RPBE + dilute-defect thermodynamics predicts that Si vacancy in TiSi2 in Fddd (with a the shortest axis and c the longest) (remark: not checked against measurements) has an effective defect formation energy in the stoichiometric compound at low temperature of 2.32 eV.
PBEsol + dilute-defect thermodynamics predicts that a silicon interstitial in TaSi2 in No. 180 (remark: not checked against measurements) has an effective defect formation energy in the stoichiometric compound at low temperature of 4.27 eV.
PBEsol + dilute-defect thermodynamics gives an aluminum interstitial in Ni5Al3 in No. 65 (with one Ni atom displaced from its lattice site, a < b) (remark: not checked against measurements; may not be converged with the cell's size; may depend on the cell's size) an effective defect formation energy in the stoichiometric compound at low temperature of 4.05 eV.
RPBE + dilute-defect thermodynamics gives a molybdenum interstitial in Mo3Si in No. 223 (displacing one Si atom from its lattice site) (remark: not checked against measurements) an effective defect formation energy in the stoichiometric compound at low temperature of 7.28 eV.
RPBE + dilute-defect thermodynamics predicts that a vacant aluminum site in Al3Y in No. 194 (remark: not checked against measurements) has an effective defect formation energy in the stoichiometric compound at low temperature of 1.46 eV.
RPBE + dilute-defect thermodynamics gives Al vacancy in Ni2Al3 in P-3m1 (the 1a Al site) (remark: not checked against measurements) an effective defect formation energy in the stoichiometric compound at low temperature of 2.54 eV.
RPBE + dilute-defect thermodynamics gives a zirconium-on-aluminum antisite in Al3Zr in No. 221 (remark: not checked against measurements) an effective defect formation energy in the stoichiometric compound at low temperature of 0.80 eV.
PBEsol + dilute-defect thermodynamics predicts that interstitial Al in AuAl2 in Fm-3m (remark: not checked against measurements) has an effective defect formation energy in the stoichiometric compound at low temperature of 1.28 eV.
r2SCAN + dilute-defect thermodynamics predicts that a platinum interstitial in PtSi in No. 62 (remark: not checked against measurements; the crystal distorts easily, so it may depend on the cell; may depend on the cell's size) has an effective defect formation energy in the stoichiometric compound at low temperature of 2.97 eV.